Calculated properties

* GaAs (F-43m) with Zr on 1.56% of the Ga sites (3.4×10²⁰ cm⁻³), periodic array of neutral dopants, at the undoped r2SCAN lattice, no spin-orbit coupling: DFT (r2SCAN) (remark: not checked against measurements) computed band gap of the undoped host 0.925 eV
* hydroxylated rutile SnO2(110), with 4.7 terminal OH and 4.7 bridging OH per nm², ordered monolayer of the silanetriol C12H28O3Si (O-H* + R-Si(OH)3 → O-Si(OH)2R* + H2O, R = dodecyl), grafting density 3.11 molecules/nm², 2 per simulation cell: rev-vdW-DF2 (remark: this kind of calculation missed its lab check; sensitive to the slab's thickness; the silanes aren't cross-linked) monolayer thickness (from the uncoated surface's top atom to the molecules', not counting H) 10.6 Å
* surface reaction SiH4_ad → SiH3_ad + H_ad on Si-terminated MoSi2(112) (tetragonal phase) in the presence of 4.8 coadsorbed Cl per nm², simulation cell of 1.24 nm² in the surface plane: RPBE//rev-vdW-DF2 (remark: the surface itself rearranges; the layer rearranges into a higher form than its reference, and a lower one may exist; the saddle has no imaginary mode on a rigid slab) reverse activation barrier from the separately adsorbed products 0.57 eV
* dissociative electron attachment to gas-phase OsOF4 yielding OsOF3⁻ + F: CCSD(T)//ωB97X-D3(BJ) (remark: not checked against measurements; some of this molecule's thresholds have a large triples correction) thermochemical threshold energy at 0 K 0.04 eV
* ZnS (wurtzite), Ca content 25% of cation sites, σ = 0, single SQS configuration, Zn36Ca12S48: DFT (r2SCAN) (remark: not checked against measurements) longitudinal sound speed along c at open circuit 4.86 km/s
* surface step SiCl4* → SiCl3* + Cl* on the Ni termination of δ-Ni2Si(100) (cell axes b < a < c) covered beforehand with 3.8 SiCl per nm², simulation cell of 1.05 nm² in the surface plane: optB88-vdW//rev-vdW-DF2 (remark: the same calculation in rev-vdW-DF2 missed its lab check on clean surfaces' barriers; the saddle is mainly another motion than the bond's breaking; the clean surface's value is doubtful) energy of the transition state less that on the clean surface, both relative to the gas 0.01 eV
* free-standing wurtzite (P6_3mc) GaN(0001) slab with 10 cation layers, 2×2 periodicity, 1 N³⁻ per 35 Å² cell added to the positive termination and stripped from the negative one: r2SCAN+rVV10 (remark: not checked against measurements) spacing between cation layers 7 and 8 (counted from the polarization's positive face) 2.590 Å, spacing between cation layers 8 and 9 (counted from the polarization's positive face) 2.592 Å, spacing between cation layers 9 and 10 (counted from the polarization's positive face) 2.589 Å
* the transition state of the gas-phase ligand exchange RhF6 + SiH2I2 → RhF5I + SiH2FI, quartet path, step 2 of 2: ωB97X-D3(BJ) Si-F distance (bond that the reaction forms) 1.63 Å, Si-F Mayer bond order (bond that the reaction forms) 0.91
* HfO2/Si(001), Si atom (bonded to 3 Si at 2.31 to 2.36 Å and 1 Sb at 2.62 Å; bonded to the added Sb; 2.0 Å into the Si from the interface) at a Si dangling bond (backed by two Si and one O) with Sb in place of the Si (charge 0; 0.1 Å into the Si from the interface) in a stack: PBEsol ΔSCF on HSE06 geometries (remark: atoms' shifts narrowly missed their lab check; one small model of the interface; the frozen core made Si's shifts 12% too large in test molecules) core-level Si 2p binding-energy shift (relative to the mean line inside the Si without the defect) -0.03 eV, initial-state part of the Si 2p shift (relative to the mean line inside the Si without the defect) -0.03 eV, final-state (screening) part of the Si 2p shift (relative to the mean line inside the Si without the defect) 0.00 eV
* amorphous indium gallium zinc oxide with an atomic ratio of In:Ga:Zn = 3:1:1, O atom (bonded to 2 In and 1 Ga; to 3 In and 1 Ga without the defect; 3.23 Å from the defect) at interstitial H (charge -1; as a hydroxyl; nearest metals In at 2.4 Å, In at 2.7 Å, In at 2.7 Å, In at 3.0 Å and Ga at 3.2 Å): LAK on r2SCAN geometries (remark: such values missed their lab check; a learned potential made the glass; the structure isn't a minimum in HSE06; it may ionize in a larger cell; metals trap two of the electrons, and in HSE06 such forms are almost never as stable as charge +1) quadrupole coupling C_Q of ¹⁷O 5.52 MHz
* surface-hydroxylated m-HfO2(-111) (2.3 OH_t and 2.3 OH_br per nm²), W atom (in C10H24N3W; bonded to 3 N, and to 2 O of the surface) of the adsorbed product of the step O-H* + W(NtBu)2(NMe2)2 → O-W(NtBu)2(NMe2)* + HNMe2, areal coverage of 0.76 per square nanometer: HSE06 ΔSCF on r2SCAN+rVV10 geometries (remark: its lab check passed, but had no case like this; its calibration, in a metal, may not carry over; the product may have lower forms; less sure for a transition metal in a compound) core-level W 4f7/2 binding energy (from the vacuum level of the adsorbate-free surface, calibrated to one measured line) 38.95 eV
* reaction Hf(CH2)(CH3)Cp2* → Hf(CH3)Cp2* + CH2* on Si-terminated HfSi(210) (axes b < c < a): harmonic transition-state theory on rev-vdW-DF2 (remark: this method missed its lab check on barriers) log10 of the forward rate constant in s⁻¹ (200 °C) 3.5, log10 of the forward rate constant in s⁻¹ (300 °C) 5.2, log10 of the forward rate constant in s⁻¹ (400 °C) 6.4, log10 of the backward rate constant in s⁻¹ (300 °C, per site at unit coverages) 2.9
* CdF2(111) slab, reaction Cd* + 2 F* + 2 Zn(C2H5)2(g) → Cd vacancy + Cd(C2H5)2(g) + 2 ZnF(C2H5)(g) at a top Cd atom (originally bonded to 7 F), lateral cell area of 1.50 nm²: HSE06-D3(BJ)//r2SCAN+rVV10 (remark: r2SCAN+rVV10 missed its lab check on which materials etch) overall reaction energy per atom removed 3.26 eV
* wurtzite ZnS with Ca on 8.33% of the cation sites, stress-free, one quasi-random Zn44Ca4S48 cell, uniform polarization reversal through the layered hexagonal structure: r2SCAN+rVV10 mean travel of the anions relative to the cations 1.530 Å, effective charge of an anion over its travel -1.99 e
* rock-salt lead sulphide, Ru_i: r2SCAN+rVV10 distance from the Ru atom to its nearest neighbour, S (charge +3) 2.38 Å
* the intermediate in the aqueous cleavage of the Si-C bond of SiF3-CH=CH2 (a cluster model of a low-k film, as made or after a plasma) by HF, 3 further explicit waters, etchant at 1 mol/L, associative path; at this point: adduct: B3LYP-D4/C-PCM Si-C distance (bond to the leaving group) 1.862 Å
* TiN(100) surface with one Ti atom 2.2 Å below it replaced by Zn: BEEF-vdW on rescaled rev-vdW-DF2 geometries (remark: the same calculation in rev-vdW-DF2 missed its lab check on pure metals) substitution energy (Zn taken from solid Zn, Ti returned to solid Ti) 3.90 eV, segregation energy (from the like site 4.2 Å deep, negative if this site is favored) -0.09 eV
* otherwise H-terminated Si(110), band of the rock of CH3 bonded to Si (mixed with the rock of CH3 bonded to Ga; 2 modes per cell) at the reacting site after the step Ga(CH3)3(g) → Ga(CH3)2* + CH3* (at two bonded surface atoms (bare Si and bare Si)), lateral cell size 1.3 nm²: r2SCAN+rVV10 (remark: the product may have lower forms) harmonic wavenumber of the band's lowest mode 775 cm-1, harmonic wavenumber of the band's highest mode 779 cm-1
* Pt(CO)3⁺ + pyridine + 2 e⁻ channel of gas-phase electron-impact ionization of Pt(CO)3(py), py: pyridine: ωB97M-V//ωB97X-D3(BJ) (remark: not checked against measurements) thermochemical threshold energy at 0 K 8.69 eV
* HfSiO4 (I41/amd), B on Si's site next to P on Si's site, charge -1, spin 1/2, about C1 symmetry, nucleus: Si with 4 O at 1.62 to 1.63 Å, 5.49 Å from the atom with the most spin: DD-PBE0 on HSE06 geometries (remark: this charge is never the stable one) net spin on the atom (in its Voronoi cell) 0.001 electrons
* Ga-Zn-O in the amorphous phase (Ga:Zn at. ratio 1:2), Zn atom (neighbours O at 1.93, 2.00, 2.06 and 2.11 Å; nearest metal Zn at 2.70 Å; 3.72 Å from the defect) at an O vacancy holding one H (charge 0; as H on metal; the missing O was bonded to 1 Ga and 3 Zn; nearest metals Ga at 2.0 Å, Zn at 2.0 Å, Zn at 2.5 Å, Zn at 2.5 Å and Zn at 2.8 Å): LAK on r2SCAN geometries (remark: not checked against measurements; a learned potential made the glass; the isotropic part lacks core polarization; this form is never the stable one in HSE06) isotropic ⁶⁷Zn hyperfine coupling 10.4 MHz, principal ⁶⁷Zn hyperfine value (smallest in size) 9.2 MHz, principal ⁶⁷Zn hyperfine value (middle in size) 9.6 MHz, principal ⁶⁷Zn hyperfine value (largest in size) 12.5 MHz
* amorphous In-Zn oxide (In:Zn = 5:1), O atom (bonded to 3 In and 1 Zn; 4.00 Å from the defect) at an O vacancy holding one H (charge -1; as H on metal; the missing O was bonded to 4 In; nearest metals In at 1.9 Å, In at 2.0 Å, In at 2.3 Å, In at 2.9 Å and Zn at 3.7 Å): LAK on r2SCAN geometries (remark: such values missed their lab check; a learned potential made the glass; it may ionize in a larger cell; metals trap two of the electrons, and in HSE06 such forms are almost never as stable as charge +1; the sign means little, as η is near 1) quadrupole coupling C_Q of ¹⁷O -1.62 MHz
* Ru2Al3 (I4/mmm), Fe migration by the vacancy mechanism, on Al's site, paired with a vacancy of Al: optB86b-vdW on r2SCAN geometries (remark: not checked against measurements) solute-vacancy binding energy (positive if they attract) 0.14 eV
* dissociation of adsorbed N2 into 2 adsorbed N atoms on Ir(100): rev-vdW-DF2 (remark: not checked against measurements) reaction energy (each species adsorbed separately) 0.29 eV